{"compound": "LuCuW₂O₈", "space_group": "P2/c, monoclinic", "method": "DFT (r2SCAN)", "bulk elastic modulus [GPa]": 120}
{"compound": "Nb2Pt9Ag", "space_group": "P4/mmm", "method": "DFT (r2SCAN)", "bulk elastic modulus [GPa]": 245}
{"compound": "GdRuB₂", "space_group": "Pnma, orthorhombic", "method": "DFT (r2SCAN)", "bulk elastic modulus [GPa]": 182}
{"compound": "Ta2MnCoIr2Zn2", "space_group": "P-4m2", "method": "DFT (r2SCAN)", "bulk elastic modulus [GPa]": 205}
{"compound": "Fe₄Zn₅", "space_group": "I4/mmm, tetragonal", "method": "DFT (r2SCAN)", "bulk elastic modulus [GPa]": 126}
{"compound": "Ca₁₁Fe₂N₁₀", "space_group": "Cm, monoclinic", "method": "DFT (r2SCAN)", "bulk elastic modulus [GPa]": 59}
{"compound": "SrNiIrO₆", "space_group": "P312, trigonal", "method": "r2SCAN+U", "bulk elastic modulus [GPa]": 112}
{"compound": "Nd2AlO3N", "space_group": "I4mm", "method": "DFT (r2SCAN)", "bulk elastic modulus [GPa]": 191}
{"compound": "Zr₅Mn₄Zn", "space_group": "P4/mmm, tetragonal", "method": "DFT (r2SCAN)", "bulk elastic modulus [GPa]": 89}
{"compound": "SrMoSiO₅", "space_group": "C2/c, monoclinic", "method": "r2SCAN+U", "bulk elastic modulus [GPa]": 131}
{"compound": "Ti3Co2", "space_group": "P4/mmm", "method": "DFT (r2SCAN)", "bulk elastic modulus [GPa]": 145}
{"compound": "Rb₃Mo₂Cl₉", "space_group": "P6₃/mmc, hexagonal", "method": "r2SCAN+U+rVV10", "bulk elastic modulus [GPa]": 18}